{"compound": "N on O's site near the interface of SiO2 on the polar faces of 4H-SiC", "system": "0.9 Å into the amorphous SiO2 from interface 1, the Si face, (0001), of 4H-SiC against SiO2, at a site bonded to 2 Si", "method": "HISS", "remark": "one site in one model; one charge is only metastable; its rebonding leaves an atom further out short of a bond; not converged with the cell's size; the same calculation in HSE06 missed its lab check", "E(+2/+1) − E_V in terms of the 4H-SiC valence band edge [eV]": -0.15}